{"compound": "amorphous In-Zn oxide (In:Zn = 2:1)", "system": "In atom (bonded to 5 O; to 6 O without the defect; 2.39 Å from the defect) at an O vacancy (charge +2; the missing O was bonded to 3 In; nearest metals In at 2.3 Å, In at 2.3 Å, In at 2.4 Å, Zn at 3.1 Å and In at 3.6 Å)", "method": "LAK on r2SCAN geometries", "remark": "such values missed their lab check, which had only other elements; a learned potential made the glass", "quadrupole coupling C_Q of ¹¹⁵In [MHz]": 256}
{"compound": "amorphous oxide of In and Ga in the atomic ratio 2:1", "system": "In atom (bonded to 6 O at 2.07 to 2.24 Å), defect-free quenched configuration #4", "method": "r2SCAN with semicore states", "remark": "such values missed their lab check, which had only other elements; a learned potential made the glass", "quadrupole coupling C_Q of ¹¹⁵In [MHz]": 227}